When trigonal MgZn₃S₃Se(112̄0) in P3m1, no. 156 (t_film = 9.7 Å) is calculated with r²SCAN, the calculated min. direct gap is 2.913 eV.

When an atomically thin sheet of orthorhombic Te₂SeO₇ in Pmn2₁, no. 31 (1L) is calculated with PBEsol+D3, the calculated min. direct gap is 3.485 eV.

When tetragonal CsSrCl₃(100) (t_film = 3.9 Å) is calculated with HSE06, the calculated min. direct gap is 5.396 eV.

We ran HSE06 on an atomically thin sheet of monoclinic Sn₂S₃ in P2₁/m, no. 11 (2L) and found that its calculated min. direct gap is 1.727 eV.

We ran WC on rhombohedral ordered Cd₀.₄Zn₀.₆Se(112̄0) in R3m, no. 160 (t_film = 8.2 Å) and found that its calculated min. direct gap is 1.792 eV.

We ran HSE06 on monoclinic Pb₃SSeTe in C2/m, no. 12 and found that its calculated min. direct gap is 0.779 eV.

When stannite Cu₂HgGeS₄ is calculated with HSE12, the calculated min. direct gap is 1.449 eV. Experiment gives Cu2HgGeS4 (high-temperature orthorhombic, Pmn21) a band gap of 1.6 eV.

We ran LDA on orthorhombic NaHF₂(001) in Pnnm, no. 58 (t_film = 6.9 Å) and found that its calculated min. direct gap is 6.396 eV.

When trigonal LaAuAsH in P3m1, no. 156 is calculated with r²SCAN, the calculated min. direct gap is 0.623 eV.

When monoclinic B₃NPAs(010) in Cm, no. 8 (t_film = 7.4 Å) is calculated with HSE06, the calculated min. direct gap is 2.021 eV.

When monoclinic KGeF₂Cl in P2₁/m, no. 11 is calculated with HSE06, the calculated min. direct gap is 4.751 eV.

We ran r2SCAN-L on the (100) surface of CsAsF4 in C2 (15.2 Å film) and found that its calculated min. direct gap is 5.010 eV.

When monoclinic ZrS₂(100) in P2₁/m, no. 11 (t_film = 19.2 Å) is calculated with r²SCAN, the calculated min. direct gap is 1.502 eV.

When the (11-20) surface of BaHfP2 in R-3m (7.8 Å film) is calculated with mTASK, the calculated min. direct gap is 1.160 eV.

When a sheet of In3GaSe3S in Pm (2 layers) is calculated with HSE06+D3(BJ), the calculated min. direct gap is 2.004 eV and the direction-averaged hole mass mh (harmonic mean) is 5.499 mₑ.

When the (010) surface of CdZnSeTe in Cc (12.9 Å film) is calculated with optB88-vdW, the calculated min. direct gap is 1.433 eV.

When the (100) surface of Ba2CaS3 in Immm (4.3 Å film) is calculated with N12-SX, the calculated min. direct gap is 3.081 eV.

We ran HSE12 on trigonal In₃AlN₃P(112̄0) in P3m1, no. 156 (t_film = 5.3 Å) and found that its calculated min. direct gap is 1.854 eV.

We ran r²SCAN on hexagonal KZnP(112̄0) in P6̄m2, no. 187 (t_film = 12.1 Å) and found that its calculated min. direct gap is 1.584 eV.

We ran r²SCAN on orthorhombic Ga₂AlPAs₂(010) in Imm2, no. 44 (t_film = 7.9 Å) and found that its calculated min. direct gap is 1.768 eV.

When an atomically thin sheet of hexagonal SbSeCl in P6₃mc, no. 186 (3L) is calculated with HSE06+D3, the calculated min. direct gap is 0.642 eV.

When monoclinic YMoN₃ in P2₁/m, no. 11 is calculated with optB86b-vdW, the calculated min. direct gap is 1.343 eV.

We ran TASK on monoclinic RbSiH₃ in P2₁/m, no. 11 and found that its calculated min. direct gap is 3.298 eV.

We ran HSE06 on rhombohedral FrLuSe₂(112̄0) in R3̄m, no. 166 (t_film = 8.2 Å) and found that its calculated min. direct gap is 2.716 eV.